Crystal, Symmetry, Method, Result
Co2 P4 Zr9, #127, r2SCAN meta-GGA, elastic stiffness C11 262 GPa; elastic stiffness C12 62.8 GPa; elastic stiffness C13 103 GPa; elastic stiffness C33 222 GPa; elastic stiffness C44 104 GPa; elastic stiffness C66 75.3 GPa
Ag1 Bi2 Pd9, #123, r2SCAN meta-GGA, nearest-neighbour Pd–Ag distance 2.81 angstrom; shortest Pd–Pd bond length 2.81 angstrom; nearest-neighbour Pd–Bi distance 2.82 angstrom
Au2 In3 La1, #12, r2SCAN meta-GGA, "ħω_p (intraband, unscreened) 3.35 eV; minimum unscreened plasma energy over polarizations 2.44 eV; ħω of the lowest plasmon 11.84 eV; negative of the ratio of the real to the imaginary part of the permittivity at 633 nm 0.45; solar absorptivity of the opaque material 34 %; visible transmittance T_vis at a film thickness of 10 nm 20 %"
As1 Pd6 Zn2, #136, r2SCAN meta-GGA, 4d orbital population per Pd atom (occupied states) 9.4; occupied Pd 4d band center relative to the Fermi level -2.94 eV; 3d orbital population per Zn atom (occupied states) 10; occupied Zn 3d band center relative to the Fermi level -7.34 eV; 4s orbital population per As atom (occupied states) 1.6; occupied As 4s band center relative to the Fermi level -12.14 eV